RbCaAcCl6 (P-31c); r²SCAN+rVV10; average partial charge on rubidium by Bader partitioning: 0.88 e; average partial charge on calcium by Bader partitioning: 1.60 e; average partial charge on actinium by Bader partitioning: 2.27 e; average partial charge on chlorine by Bader partitioning: -0.79 e
Hf2NiN (Cmcm); r²SCAN; average partial charge on hafnium by Bader partitioning: 1.60 e; average partial charge on nickel by Bader partitioning: -1.23 e; average partial charge on nitrogen by Bader partitioning: -1.97 e
NaSn2F5 (P42/nbc); r²SCAN; average partial charge on sodium by Bader partitioning: 0.91 e; average partial charge on tin by Bader partitioning: 1.57 e; average partial charge on fluorine by Bader partitioning: -0.81 e
AlB2-type YB₂; r²SCAN; average partial charge on yttrium by Bader partitioning: 1.64 e; average partial charge on boron by Bader partitioning: -0.82 e
CaBi2ScO6 (R3); r²SCAN; average partial charge on calcium by Bader partitioning: 1.59 e; average partial charge on bismuth by Bader partitioning: 2.02 e; average partial charge on scandium by Bader partitioning: 2.09 e; average partial charge on oxygen by Bader partitioning: -1.29 e
orthorhombic Li₂VTeO₆ (Pnn2); r²SCAN; average partial charge on lithium by Bader partitioning: 0.91 e; average partial charge on vanadium by Bader partitioning: 2.23 e; average partial charge on tellurium by Bader partitioning: 3.42 e; average partial charge on oxygen by Bader partitioning: -1.24 e
tetragonal ScZrFeNi (P4mm); r²SCAN; average partial charge on scandium by Bader partitioning: 1.44 e; average partial charge on zirconium by Bader partitioning: 1.28 e; average partial charge on iron by Bader partitioning: -1.33 e; average partial charge on nickel by Bader partitioning: -1.39 e
triclinic KCoFe₂Br₈ (P1); r²SCAN+U+rVV10; average partial charge on potassium by Bader partitioning: 0.87 e; average partial charge on cobalt by Bader partitioning: 1.14 e; average partial charge on iron by Bader partitioning: 1.31 e; average partial charge on bromine by Bader partitioning: -0.58 e
Y2RhPt (Fm-3m); r²SCAN; average partial charge on yttrium by Bader partitioning: 1.69 e; average partial charge on rhodium by Bader partitioning: -1.51 e; average partial charge on platinum by Bader partitioning: -1.87 e
AuScSnTe3 (P21/m); r²SCAN+rVV10; average partial charge on gold by Bader partitioning: -0.37 e; average partial charge on scandium by Bader partitioning: 1.67 e; average partial charge on tin by Bader partitioning: 0.77 e; average partial charge on tellurium by Bader partitioning: -0.69 e
monoclinic Ca₂BiFeO₆ (C2/m); r²SCAN+U; average partial charge on calcium by Bader partitioning: 1.62 e; average partial charge on bismuth by Bader partitioning: 2.57 e; average partial charge on iron by Bader partitioning: 1.96 e; average partial charge on oxygen by Bader partitioning: -1.29 e
Li3VO4·8H2O (P1); r²SCAN+rVV10; average partial charge on lithium by Bader partitioning: 0.90 e; average partial charge on vanadium by Bader partitioning: 2.26 e; average partial charge on oxygen by Bader partitioning: -1.26 e; average partial charge on hydrogen by Bader partitioning: 0.64 e
LaRh2SnP (P4/nmm); r²SCAN; average partial charge on lanthanum by Bader partitioning: 1.62 e; average partial charge on rhodium by Bader partitioning: -0.65 e; average partial charge on tin by Bader partitioning: 0.15 e; average partial charge on phosphorus by Bader partitioning: -0.46 e
monoclinic Tl₂TeO₃ (P2₁/c); r²SCAN+rVV10; average partial charge on thallium by Bader partitioning: 0.71 e; average partial charge on tellurium by Bader partitioning: 2.26 e; average partial charge on oxygen by Bader partitioning: -1.23 e
tetragonal Ba₂Tb₂Cu₂Ti₂O₁₁ (P4/mmm); r²SCAN+U; average partial charge on barium by Bader partitioning: 1.58 e; average partial charge on terbium by Bader partitioning: 2.23 e; average partial charge on copper by Bader partitioning: 1.10 e; average partial charge on titanium by Bader partitioning: 2.37 e; average partial charge on oxygen by Bader partitioning: -1.32 e
monoclinic Mg₄MnSe₅ (C2/m); r²SCAN; average partial charge on magnesium by Bader partitioning: 1.69 e; average partial charge on manganese by Bader partitioning: 1.22 e; average partial charge on selenium by Bader partitioning: -1.59 e
orthorhombic FeNiPd₁₄ (Amm2); r²SCAN; average partial charge on iron by Bader partitioning: 0.85 e; average partial charge on nickel by Bader partitioning: 0.34 e; average partial charge on palladium by Bader partitioning: -0.08 e
triclinic C₂₄H₂₂Na₂O₁₂P₄ (P1̄); r²SCAN+rVV10; average partial charge on sodium by Bader partitioning: 0.90 e; average partial charge on hydrogen by Bader partitioning: 0.23 e; average partial charge on carbon by Bader partitioning: -0.14 e; average partial charge on phosphorus by Bader partitioning: 3.69 e; average partial charge on oxygen by Bader partitioning: -1.51 e
monoclinic (H₃O)₂SiF₆·2H₂O (P2₁/c); r²SCAN+rVV10; average partial charge on hydrogen by Bader partitioning: 0.67 e; average partial charge on silicon by Bader partitioning: 3.41 e; average partial charge on oxygen by Bader partitioning: -1.23 e; average partial charge on fluorine by Bader partitioning: -0.86 e
LaSc5Ir4 (P4/mmm); r²SCAN; average partial charge on lanthanum by Bader partitioning: -0.25 e; average partial charge on scandium by Bader partitioning: 1.51 e; average partial charge on iridium by Bader partitioning: -1.83 e
orthorhombic TiV₂Se₄ (Fdd2); r²SCAN; average partial charge on titanium by Bader partitioning: 1.65 e; average partial charge on vanadium by Bader partitioning: 1.27 e; average partial charge on selenium by Bader partitioning: -1.05 e
trigonal Hf₃NbC₂As₂ (P3m1); r²SCAN; average partial charge on hafnium by Bader partitioning: 1.84 e; average partial charge on niobium by Bader partitioning: 1.51 e; average partial charge on carbon by Bader partitioning: -2.13 e; average partial charge on arsenic by Bader partitioning: -1.38 e
cubic VFe₄Zn (F4̄3m); r²SCAN; average partial charge on vanadium by Bader partitioning: 0.95 e; average partial charge on iron by Bader partitioning: -0.25 e; average partial charge on zinc by Bader partitioning: 0.03 e
Ca5InGa2 (I4/mcm); r²SCAN; average partial charge on calcium by Bader partitioning: 1.29 e; average partial charge on indium by Bader partitioning: -2.84 e; average partial charge on gallium by Bader partitioning: -1.82 e